Simulation summary

MACE-MPA-0 (machine-learned potential) predicts that tricalcium silicate (P-43m) has a lowest ω_opt(Γ) (< 0 if imaginary) of 148.0 cm-1.
r²SCAN predicts that tungsten diarsenide (C2/m) (+1.2% biaxial strain in the (010) plane) has a lowest ω_opt(Γ) (< 0 if imaginary) of 116.1 cm-1.
HSE06 gives Ag2 B1 Ga1 O4 (I-4) (-0.75% biaxial strain in the (001) plane) a lowest ω_opt(Γ) (< 0 if imaginary) of 74.18 cm-1.
PET-MAD-S 1.6 (machine-learned potential) gives K1 Na2 P1 (R3m) a lowest ω_opt(Γ) (< 0 if imaginary) of 72.55 cm-1.
MACE-MPA-0 (machine-learned potential) gives Mg2Hg3STe4 (R3m) a lowest ω_opt(Γ) (< 0 if imaginary) of 16.69 cm-1.
PET-MAD-S 1.6 (machine-learned potential) predicts that TaNb2Au6 (R-3m) (at 4 GPa) has a lowest ω_opt(Γ) (< 0 if imaginary) of 46.23 cm-1.
r²SCAN predicts that Co4Ga3Ge (P4/mmm) (+1% uniaxial strain along [110], other dimensions held) has a lowest ω_opt(Γ) (< 0 if imaginary) of 62.38 cm-1.
r²SCAN predicts that hexagonal Ni3In (+4.5% biaxial strain in the (11-20) plane, other dimensions held) has a lowest ω_opt(Γ) (< 0 if imaginary) of 73.25 cm-1.